DFT results

crystal, space group, case, theory, remark, defect formation energy [eV]
Ru5WSc4, "P4/mmm, tetragonal", "neutral W_Ru (site 1 of 3), 40-atom cell, from the pure elements", MACE-MPA-0 (machine-learned potential), -, 2.35
TaTlFr2O4, "Imm2, orthorhombic", "neutral V_O (5-fold site), 32-atom cell, from the pure elements", GGA-PBEsol, doubtful: the cell isn't fully relaxed, 5.18
Ti2HfSi2, "P4/mbm, tetragonal", "neutral Hf_Ti, 30-atom cell, from the pure elements", PET-OMat-S (machine-learned potential), -, 0.05
VNb4C2N3, "P3m1, trigonal", "neutral v_N (site 3 of 3), 40-atom cell, from the pure elements", PET-OMAD-S (machine-learned potential), -, 3.55
Zn5HgSe3Te3, "P3m1, trigonal", "neutral Se_Zn (site 3 of 5), 36-atom cell, from the pure elements", r²SCAN, -, 2.77
Zn4S2SeTe, "P3m1, trigonal", "neutral Zn_Te (site 1 of 2), 48-atom cell, from the pure elements", r²SCAN, -, 2.92
Sn2Si6C7Ge, Cm, "neutral Sn-on-Si antisite (site 4 of 6), 32-atom cell, from the pure elements", GGA-PBEsol, -, 2.05
Mg3Y3PtCuZn, P3, "neutral Mg interstitial, 27-atom cell, from the pure elements", AM05, doubtful: it includes the strain energy of another functional's geometry, 1.77
GaRbCs2F6, "Fm-3m, cubic", "neutral Cs_Rb, 40-atom cell, from the pure elements", BEEF-vdW, doubtful: it includes the strain energy of another functional's geometry, 0.70
Ga4Al3As7, R3, "neutral As vacancy (next to 1 Al and 3 Ga), 42-atom cell, from the pure elements", r²SCAN, doubtful, 4.01
ZnCu2GeS2Se2, "Fmm2, orthorhombic", "neutral Ar_i, 40-atom cell, from the pure elements", HSE06, doubtful: it includes the strain energy of another functional's geometry, 3.93
Al2Zn2MgBa, "P-3m1, trigonal", "neutral Zn_i, 24-atom cell, from the pure elements", N12, -, 0.66
Ru5Mo2W, "Fmm2, orthorhombic", "neutral B_i, 32-atom cell, from the pure elements", GGA-PBEsol, -, 0.10
Ti6Ni7Al16, Fm-3m, "neutral Ni-on-Al antisite (12-fold site), 29-atom cell, from the pure elements", GGA-PBEsol, -, 0.29
Ti2Ni2Cu2InAl, P-4m2, "neutral Ti vacancy (8-fold site), 32-atom cell, from the pure elements", HSE06, doubtful: it includes the strain energy of another functional's geometry, 2.02
Mg3GeSi4N8, "C2, monoclinic", "neutral V_Si (site 1 of 3), 32-atom cell, from the pure elements", HSE06, -, 4.76